DFT results

When the (110) surface of tetragonal RuNi4Al5 (P4/mmm) (8.2 Å film) is calculated with r²SCAN+rVV10, the density of states within about 0.2 eV of the Fermi level is 0.545 states/eV per atom. We ran DFT (PBEsol) on the Nb_Sn defect in tetragonal Cu2ZnSnS4 (I-42m) (1 in 4) (remark: doubtful: the moment doesn't fit the electron count, so bands are partly filled on this k-mesh) and found that its net spin moment of the cell is 0.555 μB and its largest spin moment on one atom is 0.302 μB. We ran DFT (r2SCAN) on cubic Be3HgSe4 (P-43m) and found that its theoretical band gap is 2.1 eV. When P substituting for Se in WMoS3Se (P-3m1) (1 in 6) is calculated with r²SCAN+D3(BJ)-ATM (remark: doubtful), the net spin moment of the cell is 0.245 μB and the largest spin moment on one atom is 0.046 μB. When a thin film exposing the (100) face of AgIn (about 13 Å thick (on the ordered crystal's own axes), with Al for the outermost In) is calculated with DFT (PBEsol), the mean distance to the nearest neighbour is 2.739 Å, the height between the outermost atoms is 9.945 Å and the distance from a replaced site to the nearest atom of the rest of the film is 2.614 Å. We ran hybrid DFT (HSE06) on Y3PbC (Pm-3m) and found that its theoretical band gap is 0.0 eV. When the (100) surface of NpFe2Si2 (I4/mmm) (3.9 Å film) is calculated with PBEsol+SOC (remark: doubtful), the work function is 4.4 eV. When the H_i^0 defect in monoclinic Pd8AgZn2 (C2/m) (33-atom cell, from the pure elements) is calculated with PET-MAD-S 1.6 (machine-learned potential), the formation energy is 0.0 eV.